PET-OMAD-S (machine-learned potential) gives ordered Ge0.5SiSn0.5C (#44) (at p = 9 GPa) a volume of 14.1 Å³/atom.